Simulation summary

HF2⁻ attack on SiH2(SiH3)–Br (molecular model of silicon after a halogen etch) in water with rupture of the Si–Br bond, associative pathway, 3 additional explicit waters, etchant concentration 1 mol/L; ωB97M-V/SMD//B3LYP-D4 (remark: this method missed its lab check; rough, as its top isn't a saddle); gas-phase electronic energy component of the Gibbs free energy of activation at 25 °C -42.6 kJ/mol; continuum solvation contribution to the Gibbs energy of activation at 25 °C 23.2 kJ/mol; zero-point correction to the Gibbs free energy barrier at 25 °C 4.3 kJ/mol; thermal enthalpy term in the activation free energy at 25 °C 4.5 kJ/mol; −TΔS‡ at 25 °C 41.9 kJ/mol